First-principles data

r²SCAN run on alpha-Al₂O₃ [R3̄c], Pt-for-Al substitution (Pt_Al), net magnetization 1 μB (q = -2), 0 μB (q = -3) (remark: one charge is never the lowest (negative U); such values missed their lab check) finished: lattice relaxation energy in charge state -2, starting from the relaxed structure of charge state -3 = 1.52 eV, Huang-Rhys parameter for charge state -2, from the relaxed geometry of charge state -3 = 54, effective phonon energy ħΩ in charge state -2, along the -2/-3 configuration coordinate = 23 meV, lattice relaxation energy in charge state -3, starting from the relaxed structure of charge state -2 = 1.60 eV, Huang-Rhys parameter for charge state -3, from the relaxed geometry of charge state -2 = 49, effective phonon energy ħΩ in charge state -3, along the -2/-3 configuration coordinate = 26 meV
r²SCAN run on amorphous phase of In-Ga-Zn-O with 1:3:2 cation stoichiometry, Ga atom (bonded to 4 O; 3.71 Å from the defect) at interstitial H (charge +1; as a hydroxyl; nearest metals Ga at 2.4 Å, Zn at 2.6 Å, In at 3.0 Å, Ga at 3.1 Å and Zn at 3.3 Å) (remark: such values missed their lab check; a learned potential made the glass) finished: C_Q (e²qQ/h) of ⁷¹Ga = -15.4 MHz, asymmetry parameter η of the electric field gradient tensor = 0.67